DFT results

At the DFT-PBEsol level, a neutral Na vacancy in NaBS2 (P21/c) (32-atom cell) (remark: doubtful: the moment doesn't fit the electron count, so bands are partly filled on this k-mesh) shows a total spin magnetic moment of the cell of 0.675 μ_B and a maximum local spin moment of 0.106 μ_B.

According to DFT (LDA), Mn-site Ga (Ga_Mn) in MnSe (manganese(II) selenide) (R-3m, No. 166) (1 in 14) has a total spin magnetic moment of the cell of 4 μ_B and a maximum local spin moment of 4.221 μ_B.

At the DFT-PBEsol level, Ga substituting for Mg in wurtzite MgTe (P63mc) (5.56% Ga) (remark: doubtful) shows a total spin magnetic moment of the cell of 0.498 μ_B and a maximum local spin moment of 0.115 μ_B.

According to PBE+D3(BJ), Mo-site Ta (Ta_Mo) (site 1 of 3) in ordered W0.25Mo0.75SSe (P3m1, No. 156) (1 in 9) (remark: doubtful) has a total spin magnetic moment of the cell of 0.172 μ_B and a maximum local spin moment of 0.044 μ_B.

At the DFT-PBEsol level, a neutral H vacancy defect (Vac_H) in Li2PtH4 (lithium platinum hydride) (I4/mmm, No. 139) (28-atom cell) shows a total spin magnetic moment of the cell of 0.938 μ_B and a maximum local spin moment of 0.285 μ_B.

At the PBE+U level, a neutral Fe-on-Bi antisite (site 1 of 2) in ScBi2FeO6 (R3) (30-atom cell) shows a total spin magnetic moment of the cell of 20 μ_B and a maximum local spin moment of 4.138 μ_B.

At the mBJ level, Mg-site Ga (Ga_Mg) in MgNi2O4 (magnesium nickel oxide) (I4_1/a, No. 88) (1 in 4) shows a total spin magnetic moment of the cell of 8.999 μ_B and a maximum local spin moment of 1.264 μ_B.

At the DFT-r2SCAN level, O-site F (F_O) (next to 2 Zr) in ordered BaHf0.5Zr0.5O3 (P4/mmm, No. 123) (1 in 18) (remark: doubtful) shows a total spin magnetic moment of the cell of 0.222 μ_B and a maximum local spin moment of 0.045 μ_B.

According to r2SCAN+rVV10, a neutral F vacancy in KBe2BO3F2 (R32) (36-atom cell) has a total spin magnetic moment of the cell of 1 μ_B and a maximum local spin moment of 0.052 μ_B.

According to DFT (LDA), Pb substituting for In (site 1 of 3) in In3GaSe4 (P3m1) (8.33% Pb) (remark: doubtful: the moment doesn't fit the electron count, so bands are partly filled on this k-mesh) has a total spin magnetic moment of the cell of 0.554 μ_B and a maximum local spin moment of 0.058 μ_B.

According to HSEsol, As-site Te (Te_As) in V3As2Se3 (P-62m, No. 189) (1 in 6) (remark: not the ground state) has a total spin magnetic moment of the cell of 13.52 μ_B and a maximum local spin moment of 1.609 μ_B.

According to DFT-PBE, a neutral Zn vacancy defect (Vac_Zn) (site 6 of 7) in ordered Mg0.125Zn0.875O (P3m1, No. 156) (48-atom cell) (remark: doubtful: the moment doesn't fit the electron count, so bands are partly filled on this k-mesh) has a total spin magnetic moment of the cell of 1.683 μ_B and a maximum local spin moment of 0.302 μ_B.

At the vdW-DF2 level, Zn-site Cu (Cu_Zn) in ordered Mg0.5Cd0.25Zn0.25O (P4mm, No. 99) (1 in 4) shows a total spin magnetic moment of the cell of 1 μ_B and a maximum local spin moment of 0.510 μ_B.

According to PBE+D3(BJ), a neutral Se vacancy (Vac_Se) in Se (selenium) (P3_121, No. 152) (27-atom cell) (remark: doubtful: the moment doesn't fit the electron count, so bands are partly filled on this k-mesh) has a total spin magnetic moment of the cell of 0.522 μ_B and a maximum local spin moment of 0.071 μ_B.

According to DFT-PBEsol, Ba-site Rb (Rb_Ba) in ordered Ba0.5Sr0.5FI (R-3m, No. 166) (1 in 4) (remark: doubtful: the moment doesn't fit the electron count, so bands are partly filled on this k-mesh) has a total spin magnetic moment of the cell of 0.557 μ_B and a maximum local spin moment of 0.055 μ_B.

At the DFT-PBE level, Cu substituting for Fe in FeGa3 (P42/mnm) (12.5% Cu) (remark: doubtful: the moment doesn't fit the electron count, so bands are partly filled on this k-mesh) shows a total spin magnetic moment of the cell of 0.783 μ_B and a maximum local spin moment of 0.241 μ_B.

At the DFT-PBEsol level, a neutral H vacancy defect (Vac_H) (site 2 of 2) in LaYH6O6 (P-6, No. 174) (28-atom cell) shows a total spin magnetic moment of the cell of 1 μ_B and a maximum local spin moment of 0.632 μ_B.

At the DFT-r2SCAN level, Nb-site W (W_Nb) in zircon-type BNbO4 (1 in 6) shows a total spin magnetic moment of the cell of 1 μ_B and a maximum local spin moment of 0.754 μ_B.

At the optB88-vdW level, Ta-site Hf (Hf_Ta) in K3TaO8 (potassium tantalum oxide) (I-42m, No. 121) (1 in 4) shows a total spin magnetic moment of the cell of 1 μ_B and a maximum local spin moment of 0.117 μ_B.

At the DFT (LDA) level, neutral F at an interstitial site (F_i) in tetragonal rutile stannic oxide (24-atom cell) shows a total spin magnetic moment of the cell of 1 μ_B and a maximum local spin moment of 0.316 μ_B.

At the HSE06@PBE level, a neutral Al vacancy defect (Vac_Al) in wurtzite aluminum nitride (P6_3mc, No. 186) (36-atom cell) shows a total spin magnetic moment of the cell of 3 μ_B and a maximum local spin moment of 0.221 μ_B.

At the rev-vdW-DF2 level, Ti substituting for Sb (5-fold site) in MnSb2Se4 (C2/m) (25% Ti) (remark: doubtful: the moment doesn't fit the electron count, so bands are partly filled on this k-mesh) shows a total spin magnetic moment of the cell of 8.807 μ_B and a maximum local spin moment of 4.111 μ_B.

At the DFT (LDA) level, Ti-site vanadium (4-fold site) in ordered Zr0.5Ti0.5O2 (Cm, No. 8) (16.7% V) shows a total spin magnetic moment of the cell of 1 μ_B and a maximum local spin moment of 0.914 μ_B.

At the DFT-r2SCAN level, a neutral Mg vacancy defect (Vac_Mg) in Cd2MgS3 (cadmium magnesium sulfide) (P3m1, No. 156) (24-atom cell) (remark: doubtful: the moment doesn't fit the electron count, so bands are partly filled on this k-mesh) shows a total spin magnetic moment of the cell of 1.838 μ_B and a maximum local spin moment of 0.267 μ_B.